DFT results

We ran GGA-PBE on the point defect Ga_Al in AlTi4C2Sb (space group #187) (1 in 4) and found that its density of states within about 0.4 eV of the Fermi energy is 0.497 states/eV per atom.
When the point defect Sb_Fe[0] in FeSb2 (space group #140) (24-atom cell) is calculated with GGA-PBEsol, the density of states within about 0.4 eV of the Fermi energy is 0.786 states/eV per atom, the degree of spin polarisation around EF is -4.19 %, the net spin magnetization integrated over the cell is 3.235 μ_B and the maximum atom-resolved spin moment is 1.790 μ_B.
We ran SCAN on Nb2CAs MAX phase (space group P63/mmc) and found that its density of states within about 0.4 eV of the Fermi energy is 0.324 states/eV per atom.
We ran GGA-PBEsol on the point defect Mn_Si[0] in GaCo4Mn2Si (space group #166) (32-atom cell) and found that its density of states within about 0.4 eV of the Fermi energy is 0.497 states/eV per atom, its degree of spin polarisation around EF is 76.26 %, its net spin magnetization integrated over the cell is 39 μ_B and its maximum atom-resolved spin moment is 2.712 μ_B.
We ran DFT-LDA on Ga3PtY (space group #119) and found that its density of states within about 0.4 eV of the Fermi energy is 0.385 states/eV per atom.
When L12 Sn3La (space group #221) is calculated with GGA-PBEsol (remark: doubtful: the average over energy may be far from the value at the Fermi level itself, and can even change the other way), the density of states within about 0.4 eV of the Fermi energy is 0.588 states/eV per atom.
We ran GGA-PBEsol on BiNa (space group #123) and found that its density of states within about 0.4 eV of the Fermi energy is 0.370 states/eV per atom.
When the point defect Ni_Si[0] (next to 2 Co, 2 Ni, 4 Si and 2 Ti) in Ni3CoTi2Si6 (space group #38) (24-atom cell) is calculated with GGA-PBEsol, the density of states within about 0.4 eV of the Fermi energy is 0.485 states/eV per atom.
We ran GGA-PBE on the point defect Zn_Hf[0] in ZnIrHfCa (space group #216) (32-atom cell) and found that its density of states within about 0.4 eV of the Fermi energy is 0.550 states/eV per atom.
We ran vdW-DF-cx on MoTiTe4 (space group #31) and found that its density of states within about 0.4 eV of the Fermi energy is 0.676 states/eV per atom.
When the point defect Va_Ge[0] (next to 3 Ge and 1 Sn) in ordered Sn0.5Ge0.5 (space group #156) (32-atom cell) is calculated with GGA-PBE, the density of states within about 0.4 eV of the Fermi energy is 0.276 states/eV per atom.
When the point defect Zn_Ge in Cu2LaGe2 (space group #139) (1 in 10) is calculated with GGA-PBEsol, the density of states within about 0.4 eV of the Fermi energy is 0.331 states/eV per atom.
When the point defect Al_Co in CoMnB4 (space group #25) (1 in 4) is calculated with GGA-PBEsol, the density of states within about 0.4 eV of the Fermi energy is 0.359 states/eV per atom.
When cubic Laves phase Mo2Zr is calculated with DFT-LDA, the density of states within about 0.4 eV of the Fermi energy is 0.642 states/eV per atom.
When the point defect Va_Pd[0] (site 1 of 2) in ZnPd2 (space group #62) (24-atom cell) is calculated with GGA-PBE, the density of states within about 0.4 eV of the Fermi energy is 0.367 states/eV per atom.
When a neutral Ni vacancy (site 1 of 2) in Ni3Al5 (space group C2/m) (32-atom cell) is calculated with r²SCAN, the density of states within about 0.4 eV of the Fermi energy is 0.389 states/eV per atom.
We ran revPBE on the point defect P_Si (site 5 of 5) in ordered Sn0.375Si0.625 (space group #156) (5% P) (remark: doubtful) and found that its density of states within about 0.4 eV of the Fermi energy is 0.205 states/eV per atom.
We ran GGA-PBE on the point defect Cd_Na in Ga4Na (space group #139) (1 in 5) and found that its density of states within about 0.4 eV of the Fermi energy is 0.259 states/eV per atom.
When HfWN2 (space group P-6m2) is calculated with vdW-DF2, the density of states within about 0.4 eV of the Fermi energy is 0.320 states/eV per atom.
When the point defect Zn_Sc (site 5 of 5) in Sc5InN5Sb (space group #156) (1 in 15) is calculated with GGA-PBEsol, the density of states within about 0.4 eV of the Fermi energy is 0.167 states/eV per atom.
We ran GGA-PBE on the point defect O_N (next to 6 Nb) in Nb4TaCN4 (space group #187) (1 in 16) and found that its density of states within about 0.4 eV of the Fermi energy is 0.244 states/eV per atom.
When PtCoRu2Si8 (space group #10) is calculated with WC, the density of states within about 0.4 eV of the Fermi energy is 0.406 states/eV per atom.
When Y substituting for Lu in LuCoMnSi2 (space group I-4m2) (1 in 5) is calculated with r²SCAN, the density of states within about 0.4 eV of the Fermi energy is 0.533 states/eV per atom, the degree of spin polarisation around EF is 20.51 %, the net spin magnetization integrated over the cell is 16.72 μ_B and the maximum atom-resolved spin moment is 2.827 μ_B.
When a nanosheet of Ta3SeS5 is calculated with GGA-PBEsol (remark: doubtful), the density of states within about 0.4 eV of the Fermi energy is 0.610 states/eV per atom.